At the r²SCAN level, Sc4Zr2Ru2Al (Immm) shows an E_form of -0.37 eV/atom.
At the r2SCAN+rVV10 level, α-Ge shows an E_form of 0.00 eV/atom.
According to r²SCAN, the cerium iron silicide CeFe₁₀Si₂ (C2/m, No. 12) has an E_form of -0.17 eV/atom.
According to GGA-PBE, the vanadium gallium boride V₃GaB₅ (P6̄m2, No. 187) has an E_form of -0.68 eV/atom.
At the r2SCAN+rVV10 level, Cr₂OSe₂ (I4/mmm, No. 139) shows an E_form of -1.27 eV/atom.
According to r2SCAN+rVV10, SrSeHBr (P6₃mc, No. 186) has an E_form of -1.43 eV/atom.
At the r²SCAN level, the rubidium platinum sulfide RbPt₂S₃ (R3̄m, No. 166) shows an E_form of -0.82 eV/atom.
At the r²SCAN level, Na₂Tl₄C₃O₉ (Cm, No. 8) shows an E_form of -1.39 eV/atom.